Q: What does optB88-vdW//rev-vdW-DF2 give for the bond scission of adsorbed CH3C(C)C(C)CH2 that gives CH2C(C)C(C)CH2* and H* on ruthenium (0001) (remark: not checked against measurements)?
A: The reaction energy (each species adsorbed separately) is 0.08 eV.

Task: estimate the r²SCAN result for an interstitial N2 molecule in amorphous In-Ga oxide (In:Ga = 1:2) (at a site beside a void where it rests at charge 0 as an N2 molecule, with N bonded to In at 2.62 Å, and N bonded to no metal, Fermi level at the conduction band minimum, against N2 gas) (remark: a learned potential made the glass; not checked against measurements; without dispersion; one site in one model).
Answer: formation energy (charge 0) 1.76 eV

Q: What does r²SCAN give for an In atom (bonded to 6 O; 2.65 Å from the defect) at interstitial H (charge -1; as a hydroxyl; nearest metals In at 2.3 Å, In at 2.5 Å, Zn at 2.5 Å, In at 2.6 Å and In at 2.8 Å) in In-Ga-Zn oxide (amorphous, 4:2:3 metal atomic ratio) (remark: not checked against measurements; a learned potential made the glass; metals trap two of the electrons, and in HSE06 such forms are almost never as stable as charge +1; without the cell's charged background, about 0.2 eV higher per unit of positive charge; with the core hole its sign may differ)?
A: The initial-state In 1s binding-energy shift (relative to its element's mean in the defect-free film) is 0.32 eV and the initial-state In 1s binding-energy shift (relative to the same atom without the defect) is 0.26 eV.

Q: What does rev-vdW-DF2//r²SCAN+rVV10 give for a full inhibitor layer of ethanol (bound by EtOH → C2H5O* + ½ H2) on Mo(110) (clean surface) (grafting density 5.9 molecules/nm², 1.54 nm² simulation cell) (remark: r2SCAN+rVV10 missed its lab check on layers' densities and losses)?
A: The mean reaction energy per molecule is -1.54 eV and the reaction energy of putting back the most weakly held molecule is -0.89 eV.

Q: What does RPBE on rescaled PBEsol geometries give for the close-packed B-type step (triangular microfacet) on the N-terminated (111) surface of titanium nitride in Fm-3m, cubic (stepped (332) surface, terraces 13.8 Å across, non-reconstructed one-layer step, edge termination of second-lowest PBEsol formation energy with chemical potentials halfway between their limits, most undercoordinated atom N (2 neighbors), N-enriched by 0.33 atoms per repeat length compared with bulk and terraces) (remark: such dipoles came out smaller than the few measured ones)?
A: The step dipole moment per period (positive if it lowers the work function) is -0.149 D.

Task: estimate the HSE06-D3//r²SCAN+rVV10 result for Sn(NMe2)4 adsorbed on amorphous SiO2 with 4.1 Si-CH3 per nm² (coverage 0.69 per nm², intact) (remark: not checked against measurements; one small patch, and a learned potential made the glass).
Answer: adsorption energy (negative if bound) -0.93 eV

Q: What does HSE06 on r²SCAN geometries give for an O atom (bonded to 1 In, 1 Ga and 2 Zn; 2.74 Å from the defect) at interstitial H (charge -1; as H on metal; nearest metals Zn at 1.7 Å, Zn at 1.8 Å, In at 2.2 Å, Zn at 2.5 Å and In at 3.2 Å) in amorphous InGaZnO4 (remark: such values missed their lab check; a learned potential made the glass; usually not the lowest form at this charge)?
A: The quadrupole coupling C_Q of ¹⁷O is -2.23 MHz.

Task: estimate the TASK result for V_N defect in the interface region of Si3N4 on Si(001) (at a depth of 3.3 Å in amorphous Si3N4 from interface 2, 3-fold coordinated by Si) (remark: one site in one model; shallow levels aren't counted).
Answer: stable charge across the gap of Si -1 e

Task: estimate the r²SCAN-D4/SMD//B3LYP-D4 with no outer waters result for the aqueous conversion of [Pt(C3H2O4)(H2O)2] (square planar, singlet, ligand bound by 2 carboxyl O) to [Pt(C3H3O4)(OH)(H2O)2] (square planar, singlet, ligand bound by 1 carboxyl O, protonated at carboxyl O) (balanced by liquid water; ligand, in any protonation state: malonate) (remark: not checked against measurements; a structure keeps a stray imaginary mode).
Answer: standard Gibbs energy change at 25 °C 25.8 kJ/mol

Task: estimate the PBEsol ΔSCF on r²SCAN+rVV10 geometries result for a B atom (in BCl; bonded to Cl, and to 4 W of the surface) of reacted BCl3 (split into BCl (on W) and 2 × Cl (on W)) on bare W(110) slab (at a coverage of 0.88/nm²) (remark: its lab check passed, but had no case like this; other products may be lower).
Answer: core-level B 1s binding energy (from the Fermi level, calibrated to one measured line) 188.72 eV

Task: estimate the r²SCAN+rVV10//rev-vdW-DF2 result for adsorbed SiH4 on tetragonal MoSi2(112) (Si termination, 19.4 Mo/nm² preadsorbed) (periodic surface cell of 1.24 square nanometres) (remark: the same calculation in rev-vdW-DF2 missed its lab check on clean surfaces; the surface itself rearranges; it may split as it lands).
Answer: adsorption energy (negative if bound) -2.80 eV

Task: estimate the GGA-PBEsol result for polar orthorhombic ZrO2 whose cation sites are 6.25% Gd and 3.12% Si, with 1.56% of the O sites vacant to compensate (zero stress, single Zr29Gd2SiO63 SQS, single domain, axis 1 ∥ long axis, axis 3 ∥ P (fluorite reference)) (remark: not checked against measurements; functionals disagree widely).
Answer: piezoelectric constant e33 -0.60 C/m²

Q: What does B2GP-PLYP-D3(BJ)//ωB97X-D3(BJ) give for dissociative ionization of gaseous W(CO)2(N2) by electron impact to give W(CO)2 + N2⁺ + 2 e⁻ (remark: not checked against measurements)?
A: The thermochemical threshold energy at 0 K is 17.17 eV.

Task: estimate the GGA-PBEsol result for copper substituted for aluminum at the coincidence interface of NiAl(110) and oxygen-terminated alpha-quartz SiO2(0001) (one solute atom per 1.74 nm², with SiO2 strained 2.9% and 0.8% to fit a 15:8 surface-cell match at 30° rotation) (remark: the same calculation in r2SCAN missed its lab check; an idealized interface, with no sites tried inside the SiO2; the partner has distorted; the conductor would break within itself first; the fracture surfaces are metastable; the bare oxygen-rich face may have a lower form).
Answer: Rice-Wang change in the work of separation per solute atom (negative if embrittling) (solute on the NiAl fracture surface) -0.65 eV

Task: estimate the optB86b-vdW result for a stack of α-In2Se3 (fourfold side up), α-In2Se3 (fourfold side down) and α-In2Se3 (fourfold side down) (bottom to top) in AcBbA BcCaB CaAbC stacking (sites lettered from the bottom, anions in capitals) (remark: not checked against measurements; rough, as the gap is nearly or fully closed; a negative gap means that bands overlap).
Answer: theoretical band gap -0.08 eV

Task: estimate the PBEsol Born charges result for the cell's unreacted Si-H bonds (7, held in place) around the step Si-H* + SiMe3(NMe2) → Si-SiMe3* + HNMe2 on Si(100)-(2×1) with the dangling bond of each dimer atom saturated by H (slab model with a cell area of 1.2 nm²) (remark: not checked against measurements; rough, from few k-points).
Answer: summed infrared intensity of their stretches (before the step, field normal to the surface) 95 km/mol